First-principles data

HSE06 hybrid DFT gives a complex of a nitrogen vacancy and a scandium-for-aluminum substitution in wurtzite aluminum nitride (charge -2, spin 1/2, about C1 symmetry, nucleus: Al with 4 N at 1.85 to 1.90 Å, 5.28 Å from the atom with the most spin) (remark: the isotropic part lacks core polarization) a ²⁷Al principal hyperfine constant Aii (smallest in magnitude) of 24.3 MHz, a principal ²⁷Al hyperfine coupling of second-largest magnitude of 24.4 MHz and a principal ²⁷Al hyperfine coupling of largest magnitude of 28.8 MHz.

HSE06 hybrid DFT predicts that a complex of a nitrogen-for-oxygen substitution and a nitrogen-for-oxygen substitution in θ-alumina (space group C2/m) (charge -1, spin 1/2, on the O site with 3 Al at a mean 1.79 Å and the O site with 3 Al at a mean 1.79 Å, about C2h symmetry, nucleus: Al with 3 O at 1.77 to 1.80 Å and 1 N at 1.78 Å, 1.78 Å from the atom with the most spin, mean of 4 alike) (remark: this charge is never the stable one; the isotropic part lacks core polarization) has a ²⁷Al principal hyperfine constant Aii (smallest in magnitude) of -20.7 MHz, a principal ²⁷Al hyperfine coupling of second-largest magnitude of -21.4 MHz and a principal ²⁷Al hyperfine coupling of largest magnitude of -23.8 MHz.